Calculated properties

When La<sub>i</sub><sup>0</sup> in Al<sub>4</sub>AuPt<sub>3</sub>La<sub>2</sub> in P-4m2 (40-atom cell) is calculated with DFT-PBEsol, the D(E) averaged from about 0.4 eV below to about 0.4 eV above E<sub>F</sub> is 0.558 states/eV per atom.

When a substitutional vanadium impurity at the germanium site in thortveitite-type Sc<sub>2</sub>Ge<sub>2</sub>O<sub>7</sub> in C2/m (1 in 6) is calculated with DD-RSH-CAM, the theoretical widest band gap in the vicinity of the Fermi level is 6.263 eV, the theoretical energy of the lowest unoccupied state relative to the highest occupied state is 6.263 eV, the net spin magnetization integrated over the cell is 1 μ_B and the highest spin magnetic moment among all atomic sites is 0.832 μ_B.

We ran DFT-PBEsol on ordered Sn<sub>0.75</sub>Ge<sub>0.25</sub>Te<sub>0.625</sub>Se<sub>0.375</sub> in Immm and found that its formation energy per atom is -0.3 eV atom⁻¹.

We ran DFT-PBEsol on IrHf<sub>2</sub>Si<sub>2</sub> in P4/mbm and found that its V/N is 16 Å³ per atom.